First-principles data

| Compound | System | Theory | Rh–O distance in the transition state, breaking bond [angstrom] | Magnitude of the imaginary frequency at the transition state in the rigid-slab approximation [cm-1] | Transition-state net Bader charge of the adsorbate [e] | ZPE(TS) − ZPE(reactant state) [eV] |
|---|---|---|---|---|---|---|
| Rh(C₂H₄)(acac)(a) → Rh(C₂H₄)(a) + acac(a) on rhodium(211) | acac: acetylacetonate | rev-vdW-DF2 | 2.97 | 51 | -0.54 | -0.02 |